First-principles data

compound	system	method	remark	effective number of nearest neighbors around Bi	maximum deviation of bismuth from its ideal crystallographic position [Å]	mean bond distance around Na [Å]	minimum Na bond distance d_min [Å]	effective number of nearest neighbors around Na	maximum deviation of sodium from its ideal crystallographic position [Å]
perovskite SrZrO3 with 1 Bi for Sr and 1 Na for Sr in 8 formula units	lowest arrangement found, stress-free, space group P1	r²SCAN+rVV10	not checked against measurements; functionals give different space groups	5.2	0.42	2.550	2.380	4.9	0.14